DFT results

We ran PBE on the (100) surface of TiMo (space group #65) (7.9 Å thick) and found that its surface energy is 2.39 J m⁻².
We ran SCAN on the (100) surface of monoclinic InGaO3 (space group C2/m) (19.0 Å film) (remark: doubtful: it includes the strain energy of another functional's geometry) and found that its surface energy is 0.59 J m⁻².
When the (110) surface of TiTaRe2 (space group #225) (4.5 Å thick) is calculated with r2SCAN (remark: doubtful: it includes the strain energy of another functional's geometry), the surface energy is 3.15 J m⁻².
When the (100) surface of TiTa2Nb2N5 (space group #12) (6.9 Å thick) is calculated with MACE-MPA-0 (machine-learned potential), the surface energy is 1.38 J m⁻².
When the (110) surface of zinc blende copper monoiodide (8.4 Å thick) is calculated with PBE+D3(BJ), the surface energy is 0.29 J m⁻².
We ran RPBE on the (010) surface of ScNb2VB4 (space group #38) (5.0 Å thick) (remark: doubtful: it includes the strain energy of another functional's geometry) and found that its surface energy is 3.14 J m⁻².
We ran PET-OMat-S (machine-learned potential) on the (110) surface of Co2PtCu (space group #47) (6.3 Å thick) and found that its surface energy is 1.71 J m⁻².
We ran revPBE on the (11-20) surface of CuPt-ordered In2PAs (4.2 Å thick) (remark: doubtful: it includes the strain energy of another functional's geometry) and found that its surface energy is 0.32 J m⁻².
We ran SevenNet-0 (machine-learned potential) on the (001) surface of K2NiF4-type barium orthoplumbate (6.6 Å thick) and found that its surface energy is 0.53 J m⁻².
We ran r2SCAN on the (11-20) surface of LiSbO3 (lithium metaantimonate) (space group #148) (5.2 Å thick) and found that its surface energy is 1.10 J m⁻².
When the (11-20) surface of In2GaP3 (space group #156) (8.1 Å thick) is calculated with LDA (remark: doubtful: it includes the strain energy of another functional's geometry), the surface energy is 0.78 J m⁻².
When the (10-10) surface of wurtzite cadmium(II) selenide (space group #186) (7.4 Å thick) is calculated with PBEsol, the surface energy is 0.30 J m⁻².